First-principles data

At the r2SCAN level, a regular Si-Si bond with added H and OH near the interface of SiO2 on Si(001) (0.2 Å into the amorphous SiO2 from interface 2) (remark: one site in one model; shallow levels aren't counted; a lower structure may be missing; its depth differs with its charge) shows a stable charge state throughout the Si band gap of 0.00 e.
According to HSE06, a regular Hf atom (as a self-trapping site) near the interface of HfO2/SiO2 on Si(001) (model 2) (5.0 Å into the amorphous HfO2 from interface 2, the first interface of SiO2 with HfO2, at a site bonded to 6 O) (remark: one site in one model; shallow levels aren't counted) has a stable charge state throughout the Si band gap of 0.00 e.
According to HSE06, interstitial O near the Si4O5N2/Si(001) interface (0.6 Å into the Si from interface 1, bonded to 2 Si at charge 0) (remark: one site in one model; shallow levels aren't counted) has a stable charge state throughout the Si band gap of 0.00 e.
According to TASK, V_N near the Si3N4/Si(111) interface (4.5 Å into the amorphous Si3N4 from interface 1, at a site bonded to 3 Si) (remark: one site in one model; shallow levels aren't counted) has a stable charge state throughout the Si band gap of -1 e.